{"formula": "Ba2 Ca1 Mo1 O6", "sg": "#12", "xc": "HSE", "enthalpy of formation [eV atom⁻¹]": -2.7}
{"formula": "Ag1 Cu4 Li5", "sg": "#65", "case": "ε_[100] = -2.25%, uniaxial", "xc": "mBEEF", "density of states within about 0.2 eV of the Fermi energy [states/eV per atom]": 0.295}
{"formula": "Cu2 Na2 Se4 Zr1", "sg": "#12", "xc": "rev-vdW-DF2", "remark": "doubtful: it includes the strain energy of another functional's geometry", "enthalpy of formation [eV atom⁻¹]": -0.9}
{"formula": "Sn1 Sr2 Te3", "sg": "#71", "xc": "TASK", "electron band mass [m0]": 0.15}
{"formula": "Al3 Co1 Ni1 Ru1", "sg": "#99", "case": "-1% (110) biaxial strain", "xc": "HSE03", "calculated band gap [eV]": 0.0}
{"formula": "CuZn2Al", "sg": "Pmmn", "xc": "GGA-PBEsol", "density of states within about 0.2 eV of the Fermi energy [states/eV per atom]": 0.197}
{"formula": "Cd4 Mg2 Se7 Zn1", "sg": "#160", "xc": "PET-MAD-S 1.6+D3(BJ) (machine-learned potential)", "C44 [GPa]": 15.19, "isotropic Poisson ratio (VRH)": 0.350, "polycrystalline longitudinal sound velocity [km s⁻¹]": 3.880, "aggregate shear-wave velocity VS [km s⁻¹]": 1.863, "Debye temperature from elastic constants [K]": 208.6}
{"formula": "Ag2 Al2 S1 Se3", "sg": "#5", "xc": "DFT-LDA", "compression modulus [GPa]": 59}
{"formula": "O7 Sc1 Si2 Y1", "sg": "#5", "xc": "GGA-PBEsol", "average bond length from Y to its 6 closest atoms [Å]": 2.266, "average bond length from Sc to its 6 closest atoms [Å]": 2.114}
{"formula": "Cl2 Hg1 Mn1", "sg": "#12", "xc": "SevenNet-0 (machine-learned potential)", "remark": "doubtful: it relaxed to a cell whose proportions differ from the given one's by over 8%", "cell volume per atom [Å3/atom]": 31}
{"formula": "C2 Ge2 Mo1 Ta3", "sg": "#156", "xc": "GGA-PBEsol", "remark": "without LO-TO splitting", "highest-frequency Γ mode without LO–TO splitting [1/cm]": 666}
{"formula": "Ge1 Hf2 O8 Ti1", "sg": "#65", "xc": "GGA-PBEsol", "cell volume per atom [Å3/atom]": 11}
{"formula": "rock-salt CaO", "sg": "Fm-3m", "xc": "r²SCAN", "a-axis lattice constant [Å]": 4.809, "calculated density [g/cm³]": 3.349, "⟨dNN⟩ [Å]": 2.405, "shortest O–neighbor distance in the first coordination shell [Å]": 2.405, "distance from O to its farthest first-shell neighbor [Å]": 2.405, "experiment": "a = 4.811 Å (fcc, 298 K), density 3300 kg/m³ (cubic, 293 K)"}
{"formula": "delafossite AgGaO2", "sg": "#166", "case": "ε_[1-100] = -1.5%, uniaxial", "xc": "GGA-PBEsol", "strain-induced change in total energy [meV/atom]": 1.967, "σ (uniaxial, tension positive) [GPa]": -3.150}
{"formula": "Co2 Mn1 Ta2 V1", "sg": "#12", "xc": "optPBE-vdW", "enthalpy of formation [eV atom⁻¹]": -0.3}
{"formula": "Cu1 In5 Y1", "sg": "#123", "xc": "vdW-DF3-opt2", "cell volume per atom [Å3/atom]": 23}
{"formula": "Cu2 Ga1 In1 Se4", "sg": "#82", "case": "ε_[110] = +2%, uniaxial", "xc": "r2SCAN+D3(BJ)-ATM", "cell volume per atom [Å3/atom]": 23}
{"formula": "Al3 As1 In3 P5", "sg": "#156", "xc": "DFT-LDA", "electron band mass [m0]": 0.12}
{"formula": "O3 Te1", "sg": "#167", "case": "ε_[0001] = +1.5%, uniaxial", "xc": "GGA-PBEsol", "strain-induced change in total energy [meV/atom]": 1.482, "σ (uniaxial, tension positive) [GPa]": 2.832}
{"formula": "B2 Sc4 Se1 Sn1", "sg": "#187", "xc": "GGA-PBEsol", "lowest zone-centre optic mode frequency (negative when imaginary) [1/cm]": 65.09, "phonon-induced electrical resistivity parallel to the basal plane at 300 K [μΩ-cm]": 41.83, "electron-phonon coupling constant λ": 0.863, "mean free path of electrons at 300 K [nm]": 2.763}
{"formula": "Mo3 Pt1 Rh2", "sg": "#156", "xc": "MS2", "cell volume per atom [Å3/atom]": 15}
{"formula": "Zn5S4Te", "sg": "R3m", "xc": "HISS+SOC", "cell volume per atom [Å3/atom]": 21}
{"formula": "Ag3 Ca1 Mg2", "sg": "#123", "xc": "optPBE-vdW", "cell volume per atom [Å3/atom]": 21}
{"formula": "Ga2 Ge2 In2 Se3 Te3", "sg": "#38", "xc": "GGA-PBEsol", "enthalpy of formation [eV atom⁻¹]": -0.2}